Calculated properties

With r2SCAN+rVV10, we obtain for thiophene adsorbed on amorphous SiO2 with 4.1 Si-CH3 per nm² (coverage 0.69 per nm², intact) (remark: not checked against measurements; one small patch, and a learned potential made the glass) an electronic adsorption energy ΔE_ads, exothermic negative of -0.57 eV.